DFT results

* wurtzite InN (P63mc), Mo on In's site, charge +3: PBEsol (remark: from a small supercell, whose images affect the defect strongly; the host's gap nearly or wholly closes in this functional) smallest eigenvalue of the on-site force-constant matrix of Mo 36.2 eV/Å², on-site force constant of Mo along the intermediate principal axis 37.0 eV/Å², largest eigenvalue of the on-site force-constant matrix of Mo 37.0 eV/Å²
* 4H-carborundum, Mo_Si, 4H structure, defect on Si_k with net charge +1 and 1 unpaired electron: PBEsol (remark: rough, as its electronic state depends on the k-points; the force constants are rough; sensitive to a small gap between the defect's levels) smallest eigenvalue of the on-site force-constant matrix of Mo 19.5 eV/Å², on-site force constant of Mo along the intermediate principal axis 24.1 eV/Å², largest eigenvalue of the on-site force-constant matrix of Mo 33.3 eV/Å²